DFT results

| Formula | Space group | Case | Theory | Vacuum work function [eV] |
|---|---|---|---|---|
| rhombohedral Ga2 Li3(0001) slab | R-3m | 9.2 Å thick layer | r2SCAN+D3(BJ) | 4.29 |